First-principles data

r2SCAN meta-GGA predicts that a neutral molybdenum-on-zirconium antisite defect in hexagonal zirconium molybdenum nitride ZrMo2N3 [P63/mcm] (36-atom cell, from the pure elements) has a formation energy E_f of 1.72 eV.
HSE06 hybrid DFT predicts that a neutral titanium vacancy in triclinic Mo8Ti2Ge3Si3 [P1] (32-atom cell, from the pure elements) (remark: doubtful: it includes the strain energy of another functional's geometry) has a formation energy E_f of 2.42 eV.
PBEsol+DMFT gives copper incorporated on the cobalt sublattice in L21 AlCo2Ta (1 in 16) a largest screened d-shell local moment in the paramagnetic phase of 0.548 μ_B and a largest instantaneous d-shell magnetic moment of 1.469 μ_B.
OFR2 gives neutral interstitial hydrogen in tetragonal Ti2RuZn intermetallic [P4/mmm] (32-atom cell, from the pure elements) (remark: doubtful: it includes the strain energy of another functional's geometry) a formation energy E_f of 0.14 eV.
r2SCAN meta-GGA gives cubic RuCo2Al intermetallic [Fm-3m] an incompressibility of 207 GPa.
r²SCAN+rVV10 predicts that a neutral carbon vacancy (site 3 of 5) in rhombohedral titanium zirconium molybdenum carbide Ti2Zr2MoC5 [R3m] (40-atom cell) has a near-Fermi-level density of states (DOS, window half-width ≈ 0.4 eV) of 0.264 states/eV per atom.
GGA-PBEsol gives a neutral scandium vacancy (next to 12 Fe and 4 Sc) in rhombohedral MgSc3Fe8 intermetallic [R3m] (36-atom cell) a near-Fermi-level density of states (DOS, window half-width ≈ 0.4 eV) of 0.994 states/eV per atom, a spin polarisation in the vicinity of the Fermi level of -9.26 %, a total magnetization of the cell of 31.87 μ_B and a maximum atom-resolved spin moment of 1.631 μ_B.
GGA-PBEsol predicts that a neutral nitrogen vacancy (site 6 of 8) in rhombohedral yttrium scandium indium nitride Y2Sc5InN8 [R3m] (48-atom cell, from the pure elements) (remark: doubtful) has a formation energy E_f of 1.71 eV.
GGA-PBEsol predicts that chalcopyrite AlGaAs2 has a computed minimum direct band gap of 1.182 eV.
HSE12s predicts that Ca2Rh3Al [R-3m] has a near-Fermi-level density of states (DOS, window half-width ≈ 0.4 eV) of 0.381 states/eV per atom.
r2SCAN meta-GGA predicts that a (110) film of MgTiCuIn (about 11 Å thick) has a computed band gap of 0.00 eV.
GGA-PBEsol predicts that lead incorporated on the palladium sublattice in MoSi2-type PdTi2 (1 in 9) has a near-Fermi-level density of states (DOS, window half-width ≈ 0.4 eV) of 0.862 states/eV per atom.
HISS gives a (001) thin film of Y6Ru5Ag intermetallic (about 7 Å thick ({110} on the underlying cubic axes)) a computed band gap of 0.00 eV.
MVS gives the (10-10) surface of ScAgSe2 [P-3m1] (13.4 Å film) a valence band maximum below the vacuum level of 5.89 eV.
MS-B86bl predicts that hexagonal magnesium germanide(10-10) surface [P-62m] (12.3 Å film) (remark: doubtful: it includes the strain energy of another functional's geometry) has a surface energy per unit area of 0.84 J/m^2.
GGA-PBEsol gives lithium incorporated on the nickel sublattice (next to 4 Fe, 6 Ni and 2 Pd) in tetragonal Fe2Pt2PdNi3 intermetallic [P4mm] (1 in 12) a substitution energy E_sub of 0.17 eV.
r2SCAN meta-GGA gives palladium incorporated on the hafnium sublattice in cotunnite hafnium oxide (1 in 8) a computed energy gap between occupied and unoccupied states of 2.128 eV.
v2-sregTM gives a (110) thin film of ZrTiPd2 intermetallic (about 13 Å thick (on the ordered crystal's own axes)) a work function Φ of 3.96 eV.
Stillinger-Weber (force field) predicts that rhombohedral Zn2Cd3SeTe4 [R3m] has an incompressibility of 49 GPa.
GGA-PBEsol gives orthorhombic hafnium zirconium niobium nitride HfZr3NbN5(010) surface [Imm2] (6.8 Å film) a work function Φ of 2.43 eV.
GGA-PBEsol predicts that Ag substituting for Ni (next to 8 Au and 4 Ni) in Ni3Au5 [Cmmm] (1 in 12) has a near-Fermi-level density of states (DOS, window half-width ≈ 0.4 eV) of 1.294 states/eV per atom and a maximum atom-resolved spin moment of 0.000 μ_B.
r2SCAN meta-GGA predicts that the (100) surface plane of tetragonal CuZn2Al intermetallic [I4/mmm] (3.8 Å film) has a near-Fermi-level density of states (DOS, window half-width ≈ 0.2 eV) of 0.481 states/eV per atom.
DFT-LDA predicts that an isolated sheet of Bi2Sb2S3Te3 has a computed largest eigenvalue gap in the neighborhood of the Fermi level of 0.578 eV and a computed energy gap between occupied and unoccupied states of 0.578 eV.
HSE06 hybrid DFT predicts that the (110) surface of NaCdAs [F-43m] (18.4 Å film) has a valence band maximum below the vacuum level of 3.92 eV.